Compound  Space group  System  Method  Remark  Density of electronic states g(E) within roughly 0.2 eV on either side of the Fermi level [states/eV per atom]
TlInBi2  Pmma  (100) surface, 4.8 Å film  r2SCAN meta-GGA  doubtful  0.343